First-principles data

NaLaLi2Cl6 in R3; PET-OMAD-S (machine-learned potential); formation energy: -1.9 eV per atom
ordered MgTe0.5S0.5 in Cm; PET-MAD-S 1.6 (machine-learned potential); formation energy: -1.3 eV per atom
Pd2CoAu in P4/mmm; HSE06; formation energy: -0.2 eV per atom
ordered La2Te0.5Se1.5S in Pm; rVV10; formation energy: -1.9 eV per atom
AgTlSiSe4 in I-4; MS1; formation energy: -0.3 eV per atom
Ba2AgGa in R3m; r²SCAN; formation energy: -0.3 eV per atom
LiLa2AgO2Se2 in P-4m2; r²SCAN; formation energy: -2.5 eV per atom
ordered PtSn0.5Si0.5S in P21; AM05; formation energy: -0.6 eV per atom
Sr6SnO8 in Fm-3m; PBEsol; formation energy: -2.7 eV per atom
Cu2Ni2AsP in P4mm; MS-PBEl (remark: doubtful: it includes the strain energy of another functional's geometry); formation energy: -0.2 eV per atom
ZrWFe2 in P4/mmm; r²SCAN; formation energy: 0.1 eV per atom
Ti2ZnAl3 in P63/mmc; PBEsol; formation energy: -0.3 eV per atom